DFT results

Within r2SCAN+rVV10, a surface Mg atom (bonded to 5 O, and to F of the adsorbate; 1.1 Å below the adsorbate-free surface's top heavy atom; one of 3 alike) beside reacted CF2 (split into CHFO (with OH from the slab, with no bond to the surface) and F (on Mg)) on hydroxylated (111) surface of MgO with a bridging OH coverage of 13.1 nm⁻² (at a coverage of 1.09/nm²) (remark: other products may be lower) is found to have a smallest bond length d(Mg–O) of 2.00 Å, a longest Mg–O bond of 2.08 Å and a distance from surface Mg to the bonded F atom of the adsorbate of 2.04 Å.